DFT results

Task: estimate the rev-vdW-DF2 result for V2TiSe4Te2 [P-6m2].
Answer: V/N 23 A^3/atom

Q: What does PBEsol give for calcium thallium iodide (CaTl2I4) [C2/m]?
A: The V/N is 40 A^3/atom.

Q: What does rev-vdW-DF2 give for HfZrSnTe6 [P3m1]?
A: The V/N is 31 A^3/atom.

Task: estimate the PET-OMat-S (machine-learned potential) result for ordered RuAl1.5Ga0.5 [C2].
Answer: V/N 14 A^3/atom

Task: estimate the PBEsol result for Mg3ZnO4 [R-3m].
Answer: V/N 9 A^3/atom

Task: estimate the HSE06 result for fergusonite lutetium niobate (+1% strain applied along the [010] axis).
Answer: V/N 12 A^3/atom

Task: estimate the PBEsol result for SrNiGe2 [Cmcm] (+1.2% biaxial strain in the (010) plane).
Answer: V/N 20 A^3/atom

Task: estimate the PBEsol result for the Ta-Ni-Cd compound TaNi6Cd [P4/mmm].
Answer: V/N 12 A^3/atom